DFT results

Task: estimate the LDA result for the neutral point defect Cr_P (9-fold site) in hexagonal MgCr₆P₄ in P6̄m2, no. 187 (33-atom supercell, referenced to the pure elements) (remark: doubtful: it includes the strain energy of another functional's geometry).
Answer: energy of formation 3.02 eV

Q: What does r²SCAN+SOC give for monoclinic TaMo₁₀(100) in C2/m, no. 12 (film 16.8 angstroms in thickness)?
A: The surface formation energy is 3.48 J/m².

Task: estimate the r2SCAN result for a (001) film of ScTi₃ (~9 Å thick ({0001} of the parent hexagonal lattice), outermost Sc replaced by La).
Answer: work function φ 3.26 eV

Task: estimate the HSE06 result for the point defect Li_Na in rhombohedral NaAlPb₂O₆ in R3, no. 146 (site fraction 1/4).
Answer: calculated largest spacing between adjacent energy levels near the Fermi level 1.801 eV and calculated highest occupied to lowest unoccupied eigenvalue gap 1.801 eV

Q: What does r2SCAN give for the point defect Ge_C (site 1 of 3) in moissanite-6H (SiC) (x_Ge = 4.17%)?
A: The cell length a is 3.114 Å, the cell parameter along the c axis is 15.29 Å, the avg. dopant–NN distance (4 neighbors) is 2.146 Å and the relative change in volume per atom is 3.553 %.

Q: What does PBEsol give for rhombohedral ordered In₀.₈Ga₀.₂Te₀.₆Se₀.₄(112̄0) in R3̄m, no. 166 (film 6.3 angstroms in thickness)?
A: The electronic density of states near the Fermi level (within about 0.2 eV) is 0.264 states/eV per atom.

Q: What does PET-OMAD-S (machine-learned potential) give for hexagonal Hf₄C₂AsSe(112̄0) in P6̄m2, no. 187 (film 6.8 angstroms in thickness)?
A: The surface formation energy is 2.30 J/m².

Q: What does r2SCAN give for trigonal Cs₂TcF₆(112̄0) in P3̄m1, no. 164 (film 9.3 angstroms in thickness) (remark: doubtful: the average over energy may be far from the value at the Fermi level itself, and can even change the other way)?
A: The electronic density of states near the Fermi level (within about 0.2 eV) is 1.815 states/eV per atom.

Q: What does PBEsol give for the neutral point defect V_Ta in tetragonal TaNb₂Rh₃ in P4/mmm, no. 123 (24-atom supercell, referenced to the pure elements)?
A: The energy of formation is 2.27 eV.

Q: What does PBEsol+DMFT give for monoclinic ordered MoVS₂.₅Se₁.₅ in Pm, no. 6?
A: The max. long-lived d moment (PM state) is 0.327 Bohr magnetons and the largest instantaneous d-shell moment m_inst is 1.816 Bohr magnetons.

Q: What does PBEsol give for orthorhombic Na₄Tl₁₂TeBr₁₅ in Imm2, no. 44?
A: The cell length a is 12.71 Å, the cell parameter along the b axis is 18.04 Å and the cell parameter along the c axis is 9.172 Å.

Task: estimate the r2SCAN result for W substituting for In in Nb3In in Pm-3n (1 in 8).
Answer: electronic density of states near the Fermi level (within about 0.4 eV) 1.106 states/eV per atom